Simulation summary

At the DFT-HSE06 level, V_O near the a-SiO₂/β-Ga₂O₃(2̄01) interface (2.9 Å into β-Ga₂O₃ from interface 1, site bonded to 4 Ga) (remark: one site in one model; this method missed its lab check) shows an isotropic 69Ga hyperfine parameter at the most spin-polarized atom in charge state -1 of 3456.4 MHz. According to r2SCAN ΔSCF, a silver-on-zinc substitution (AgZn) in zinc blende ZnS (space group F4̄3m) (charge -1, atom: Zn with 4 S at 2.28 to 2.35 Å, 3.8 Å from the defect) (remark: such values missed their lab check, which had only other elements) has a Zn 2p core-level shift relative to the perfect crystal of -0.48 eV, an initial-state contribution to the Zn 2p core-level shift relative to the perfect crystal of -0.46 eV and a screening contribution to the Zn 2p binding-energy shift with respect to the pristine crystal of -0.02 eV. According to detailed balance with unit sticking on optB88-vdW//rev-vdW-DF2, Al(CH₃)₂Cl adsorbed on the Al-terminated Ni₂Al₃(101̄1) surface (remark: the same calculation in rev-vdW-DF2 missed its lab check on binding energies) has a log10 of the desorption rate constant in s⁻¹ at 200 °C of -0.2, a log10 of the desorption rate constant in s⁻¹ at 300 °C of 3.0 and a log10 of the desorption rate constant in s⁻¹ at 400 °C of 5.1. According to DD-PBE0 on HSE06 geometries, a pair made of a scandium-on-aluminum substitution and a boron-on-aluminum substitution (ScAl–BAl) in aluminium nitride (charge +1, spin 1/2, about Cs symmetry, nucleus: N with 4 Al at 1.87 to 1.90 Å, 2.91 Å from the atom with the most spin, mean of 2 alike) has an a_iso(¹⁴N) of 3.42 MHz, a ¹⁴N anisotropic hyperfine constant b (A∥ = a + 2b) of 2.44 MHz, a ¹⁴N nuclear quadrupole coupling constant of 0.13 MHz and a net unpaired spin inside the atomic Voronoi polyhedron of 0.042 electrons. According to rev-vdW-DF2, the reaction SiH3Cl* → SiH2Cl* + H* on Si-terminated MnP-type RhSi(011) (axes b < a < c) precovered with 4.4 CH2CHCH2 per nm² (1.58 nm² cell) (remark: this method missed its lab check on clean surfaces' barriers; the layer rearranges into a higher form than its reference, and a lower one may exist; DFT didn't follow the whole path) has an E_a of the reverse step, with the products adsorbed apart as the reference of 1.52 eV and a transition-state energy referenced to the vapor-phase reactant of 0.49 eV. At the DFT-r2SCAN level, a Ga atom (with a share of the trapped electrons; neighbours O at 1.89, 1.93 and 1.96 Å; nearest metal Ga at 2.44 Å; 1.55 Å from the defect) at an O vacancy (charge 0; the missing O was bonded to 2 Ga and 1 Zn; nearest metals Ga at 1.6 Å, Ga at 1.9 Å, Zn at 2.6 Å, Ga at 3.0 Å and Ga at 3.1 Å) in amorphous indium gallium zinc oxide with an atomic ratio of In:Ga:Zn = 1:2:1 (remark: a learned potential made the glass) shows a change in atomic-sphere s occupancy Δn_s (same atom, with the defect minus without) of 0.15. At the HISS level, a V_O–2H complex near the a-SiO₂/a-InGaZnO₄ interface in model 2 (z = 5.7 Å into amorphous SiO₂, with z = 0 at interface 2) (remark: one site in one model; includes a wider rearrangement of the stack; the passivant doesn't stay bonded at the defect; an unsure charge correction; its depth differs with its charge; not checked against measurements) shows an E_reaction (passivation, H₂ reservoir) at E_F = E_midgap of amorphous InGaZnO₄, negative for exothermic of -1.52 eV. According to HISS, O_i near the SiO₂/Si₀.₇₅Ge₀.₂₅(110) interface, Si₀.₇₅Ge₀.₂₅ strained to Si (0.3 Å into the amorphous SiO2 from interface 1, bonded to 2 Si at charge 0, Fermi level at the VBM of Si0.75Ge0.25, against O2 molecules) (remark: one site in one model; the defect moves or rebonds away from this site; not checked against measurements) has a formation energy of the defect with charge q = 0 of -3.64 eV. According to DFT-r2SCAN, InGaZnO₄ (R3m) doped with hafnium to 4.9×10²⁰ atoms/cm³ (4% of the zinc sites) (gallium and zinc occupying different crystal layers, neutral dopant superlattice, r2SCAN cell parameters of the undoped host, SOC excluded) (remark: not checked against measurements) has a v_doped/v_undoped (band velocity at the Fermi surface, supercell folding corrected) of 1, a fraction of spectral weight remaining in the unfolded band at the Fermi surface (FS) of 98 %, a Hf-derived fraction of the band at the Fermi level E_F of 0.3 % and a projection of the pristine host band onto the atom the dopant replaces, at the Fermi surface of 0.3 %. According to PBE0-D3(BJ) on r2SCAN+rVV10 geometries, one triplet O2 molecule in amorphous GeS2 (at one cell's lowest site, centred 3.74 Å from the nearest atom of the undisturbed glass, closest contact O to S 3.37 Å) (remark: not checked against measurements; a learned potential made the glass; the search can miss sites where the gas takes an electron or reacts) has an E(host + dissolved gas) − E(host) − E(free gas) of -0.21 eV. According to r2SCAN ΔSCF on r2SCAN+rVV10 geometries, an F atom (in F3S; bonded to S; F-S 1.73 Å; one of 2 alike) of reacted SF4 (split into CH3F3S (with CH3 from the slab, with no bond to the surface) and F (on Si)) on α-cristobalite SiO₂(101) surface with 2.4 OSi(CH3)3 and 2.4 OH groups per nm² (surface coverage 0.61 nm⁻²) (remark: not checked against measurements; one of several forms of this termination; other products may be lower) has a F 1s CLS relative to gas-phase SF₄ (F bonded to S, averaged over 4 atoms) of -3.94 eV, an initial-state F 1s core-level shift vs. F bonded to S in gas-phase SF₄, averaged over 4 such atoms of -2.61 eV and a final-state (screening) contribution to the F 1s binding-energy shift relative to F bonded to S in gaseous SF₄, averaged over 4 such atoms of -1.33 eV. According to transition-state theory on rev-vdW-DF2//r2SCAN+rVV10, the etch step *SnF2 + HCl(g) → *SnF2-Cl + H (on 1 O) (HCl splitting its H-Cl bond) on fluorinated rutile SnO2(110), with 4.7 terminal F and 4.7 bridging F per nm² (at a site with one Sn that starts bonded to O at 2.02, O at 2.02, O at 2.03, O at 2.03, F at 2.08 and F at 2.08 Å, 1.29 nm² cell) (remark: not checked against measurements; may be too low, as electrons may enter the slab's coarsely sampled conduction band; sensitive to the slab's thickness) has a log10 of the rate constant in s⁻¹ for passage from the adsorbed state through the TS at 25 °C of -11.3, a log10 of the rate constant in s⁻¹ for passage from the adsorbed state through the TS at 250 °C of -2.0 and a log10 of the rate constant in s⁻¹ for passage from the adsorbed state through the TS at 600 °C of 2.9. According to r2SCAN on HSE06 geometries, N on B's site next to interstitial H in h-BN (space group P63/mmc) (at the measured lattice, charge -2, spin 1/2, about C1 symmetry, nucleus: B with 4 N at 1.53 to 1.56 Å, 1.56 Å from the atom with the most spin) has an e²qQ/h for ¹¹B of 0.74 MHz and a net unpaired spin inside the atomic Voronoi polyhedron of -0.002 electrons. According to LAK with a full core hole on r2SCAN geometries, an O atom (neighbours In at 2.10 Å (which has 5 O), In at 2.17 Å (5 O), In at 2.26 Å (6 O), In at 2.35 Å (6 O); 2.31 Å from the defect) at an O vacancy (charge +2; the missing O was bonded to 2 In and 2 Ga; nearest metals In at 2.3 Å, Ga at 2.5 Å, In at 2.6 Å, Ga at 3.0 Å and Ga at 3.3 Å) in amorphous InGaZnO4 of low density (5.53 g/cm³) (1 eV broadening, energy scale calibrated to ZnO's measured peak) (remark: not checked against measurements; a learned potential made the glass) has a X-ray absorption cross-section σ at O K-edge peak 1 of 2 of 1.09 Mb and a cross section at the 2nd of 2 maxima in the O K-edge NEXAFS of 0.66 Mb. At the rev-vdW-DF2 level, the band of the Mo-O stretch of O bonded to Ir and Mo (one mode per cell) at the reacting site after the step MoO2Cl* → MoO2* + Cl* (earlier: MoO2Cl2 dissociates at its bond to Cl) on bare Ir(111) (1.0 nm² cell) (remark: such values missed their lab check in r2SCAN+rVV10; the product may have lower forms) shows a vibrational frequency in the harmonic approximation of 744 cm⁻¹. According to DD-r2SCAN, Mg on Ti's site in tetragonal SrTiO3 (space group I4/mcm) (net spin 0 μB at charge 0 and 1 μB at charge -1, in a metastable form at charge -1) (remark: one charge is never the lowest (negative U); one vibration describes it poorly; depends on the cell's size; may include a distortion of the host itself; such values missed their lab check) has an energy of the effective phonon mode at charge 0, 1D configuration coordinate for the 0/-1 transition of 59 meV and an energy of the effective phonon mode at charge -1, 1D configuration coordinate for the 0/-1 transition of 29 meV. At the HSEsol level, a pair made of the zinc vacancy and a silver-on-zinc substitution (VZn–AgZn) in zinc monoxide (most stable geometry for each charge state) (remark: not checked against measurements) shows an Ω_rel at q = 0 of 2.8 Å³, a slope of the defect formation energy versus biaxial strain in the (001) plane (tensile positive) for charge state 0 of -40 meV/%, a lowest slope of formation energy vs. tensile strain among defect orientations, uniaxial stress along [100], charge 0 of -39 meV/% and a maximum ∂E_form/∂ε over orientations, uniaxial tension along [100] with lateral relaxation, charge state 0 of 3 meV/%. According to DFT-HSE06, a pair made of an interstitial fluorine atom and a silicon substitutional (Fᵢ–Si_{Ge}) in germanium (most stable geometry for each charge state) has a trap level E_t − E_v (+/-) of 0.19 eV, a dε(+1/-1)/dP, referenced to the VBM of -34 meV/GPa and a pressure coefficient of the (+1/-1) transition level relative to the conduction band, as depth below the CBM of 85 meV/GPa. At the transition-state theory on r2SCAN+rVV10 level, a single Ag adatom at a B step (with a triangular microfacet) of Zn(0001) (remark: this method missed its lab check on barriers; only a scale, as the barrier is under 3 kT) shows a Γ_hop per path for step descent at 25 °C of 9.5e+10 s⁻¹, a Γ_hop per path for step descent at 100 °C of 1.7e+11 s⁻¹, a Γ_hop per path for step descent at 250 °C of 3.2e+11 s⁻¹ and a Γ_hop per path for step descent at 400 °C of 4.5e+11 s⁻¹. According to DFT-r2SCAN, an O atom (bonded to 3 In; 2.91 Å from the defect) at interstitial H (charge +1; as a hydroxyl; nearest metals In at 2.6 Å, Zn at 2.6 Å, In at 2.6 Å, In at 2.7 Å and In at 3.2 Å) in amorphous In-Zn oxide (In:Zn = 1:1) (remark: such values missed their lab check; a learned potential made the glass) has a ¹⁷O quadrupolar coupling constant C_Q of 5.51 MHz and an electric-field-gradient (EFG) asymmetry η of 0.34. At the HSEsol level, Hf on Y's site next to a vacancy of O in cubic Y2O3 (space group Ia-3) (in its lowest form at each charge) (remark: not checked against measurements) shows a relaxation volume for q = +1, E_F at the VBM of -6.0 Å³, a relaxation volume ΔV_rel of the +1 charge state, Fermi energy at the conduction band edge of -1.7 Å³, a min. slope of formation energy vs. (001) biaxial tensile strain across orientational variants of the defect, q = +1, E_F = VBM of 53 meV/%, a (dE_f/dε_∥)_max over orientations, (001) biaxial strain, tension positive, q = +1, E_F = E_VBM of 64 meV/%, a dE_f/dε for uniaxial stress ∥ [110] (ε > 0 in tension, q = +1, E_F = E_VBM, min. over orientations) of 0 meV/% and an upper limit over orientations of the formation energy vs. tensile strain slope, uniaxial stress along [110], charge +1, Fermi energy at the valence band edge of 43 meV/%. According to PBEsol on HSE06 geometries, Sc on Hf's site next to Ta on Hf's site in monoclinic HfO2 (space group P21/c) (charge -1, spin 1/2, about C1 symmetry, nucleus: O with 3 Hf at 2.13 to 2.25 Å and 1 Ta at 2.18 Å, 2.18 Å from the atom with the most spin) (remark: the sign means little, as η is near 1) has a ¹⁷O C_Q of 0.95 MHz. According to PBEsol on rescaled r2SCAN geometries, an interstitial nitrogen atom (Nᵢ) in molybdenum hemicarbide (space group Pbcn) (additional low-energy N_i geometry, neighbours Mo ×6 and C ×2, nearest pristine-lattice Mo site at 2.07 Å) (remark: not checked against measurements; the lowest interstitial has a host atom off its site, which may take a high barrier to reach) has an energy relative to the most stable r2SCAN site (N with 6 Mo and 1 C neighbors, host C displaced off the lattice sites) excluding zero-point energy of 0.09 eV. According to r2SCAN+rVV10//rev-vdW-DF2, the reaction NH2* + O* → NH* + OH* on Al/Ru-terminated RuAl(110) (remark: the same calculation in rev-vdW-DF2 missed its lab check; the slab's lower magnetic state isn't used) has a transition-state energy relative to the separately adsorbed reactants of 0.93 eV. According to LC-ωPBE-D3(BJ)/SMD//B3LYP-D4, the reaction Sn(OH)₃-OSn(OH)₂CH₃ + HCl (aqueous Sn–O cleavage, tin-oxo resist cluster model) (extra explicit H2O: 3, etchant: 1 mol/L, preassociated, pathway: metal binds incoming ligand first) (remark: this method missed its lab check; the metal has fewer neighbors than in many solids, so may react far more easily than its film; the metal may hold too few waters; ωB97M-V's barriers on metals are below measured ones; forms with a further bridge, which can be much lower, were left out) has an effective activation Gibbs energy at 25 °C (maximum rise above the lowest preceding minimum, reactants included) of 34.2 kJ mol⁻¹ and a log10 k (Eyring, per bond, k in s⁻¹, 25 °C, 1 M preassociated etchant) of 6.8. At the DFT-r2SCAN level, an As dangling bond (back-bonded to two Ga) near the Al₂O₃/As-terminated GaAs(001) interface (0.7 Å into the GaAs from interface 1, the upper As-terminated (001) face of GaAs against Al2O3, total charge 0, reaction: As-H + H′2 → As-H′ + HH′) (remark: one path at one site in one model; an end point may not be fully relaxed; more than one step, with one saddle converged; not checked against measurements) shows an E(TS) w.r.t. isolated passivated site (q = 0) + gas-phase H₂ of 1.43 eV. At the DD-PBE0 on HSE06 geometries level, a pair made of a boron-on-magnesium substitution and a boron-on-magnesium substitution (BMg–BMg) in magnesium monoxide (+1 charge state, S = 1/2, symmetry close to C2) (remark: this charge is never the stable one) shows a sum of B atomic spin populations of 0.61 electrons, a sum of Mg atomic spin populations of 0.02 electrons and a sum of O atomic spin populations of 0.37 electrons. At the r2SCAN+rVV10 level, the reaction Si-H + HBr → Si-Br + H2 of one molecule with one Si-H bond in amorphous Si₅₂N₅₆H₁₆ (a model of Si-rich SiN:H at 13 at.% H concentration) (at one 1.48 Å bond picked as typical, with the attacked Si bonded to 1 H, 2 N and 1 Si, and the leaving H to 1 Si, at the transition state) (remark: the glass is a bond-switching model; the highest of 3 saddles; a higher saddle may lie on the way) shows a Si–H distance for the scissile bond (attacked to departing atom) of 3.01 Å, a d(Si–Br) between the attacked atom and the Br from the molecule of 2.25 Å, a distance between the attacking molecule's bromine and the transferring hydrogen of 2.26 Å and a distance between the leaving H and the transferred H of 0.76 Å. At the DFT-r2SCAN level, O at the Σ17 (530)[001] symmetric tilt boundary in bcc W (solute concentration at the boundary of 1 atom/0.88 nm²) (remark: not checked against measurements) shows a ΔE_seg,FS of an interstitial solute from bulk W, no solute repositioning after cleavage (negative if bound) of -5.32 eV. According to r2SCAN-D4//ωB97X-D3(BJ), the gas-phase ion-pair formation e⁻ + Co(EtCp)(OH) → Co(OH)⁺ + EtCp⁻ + e⁻ (remark: not checked against measurements) has a 0 K thermochemical threshold energy of 9.92 eV. At the DFT-r2SCAN level, a beryllium-on-zirconium substitution (BeZr) in cubic zirconium(III) nitride (remark: not checked against measurements) shows a trace of the relaxation volume tensor of -3.8 Å³, a biaxial strain coefficient of the formation energy, (001) plane, tensile strain positive of 99 meV/% and a ∂E_form/∂ε for [100] uniaxial loading with free lateral relaxation, tensile strain positive of 41 meV/%. According to DFT-r2SCAN, B4 Al₀.₇₅Sc₀.₂₅N with 8.33% As occupancy of the anion site (σ = 0, Al₃₆Sc₁₂N₄₄As₄ SQS (one configuration), lowest path found for P reversal of 48 f.u., no constraint on the path) (remark: not checked against measurements) has a ferroelectric switching barrier of 71.3 meV per formula unit.